{"compound": "orthorhombic WPt", "space_group": "Pmma, orthorhombic", "system": "(001) face, d_slab = 19.9 Å", "method": "rev-vdW-DF2", "remark": "doubtful: it includes the strain energy of another functional's geometry", "surface energy [J/m2]": 2.66}
{"compound": "Zn4HfSiO8", "space_group": "I-4", "system": "neutral Si interstitial, 28-atom cell", "method": "mBJ", "theoretical widest gap near the Fermi level [eV]": 2.854, "theoretical gap between filled and empty levels [eV]": 2.854}
{"compound": "monoclinic ordered W0.25Mo0.75O3", "space_group": "Pm, monoclinic", "method": "rVV10", "bulk modulus [GPa]": 61}
{"compound": "trigonal Be2YTaSi2", "space_group": "P-3m1, trigonal", "system": "(11-20) face, d_slab = 5.6 Å", "method": "PBEsol", "density of states within about 0.2 eV of the Fermi level [states/eV per atom]": 0.594}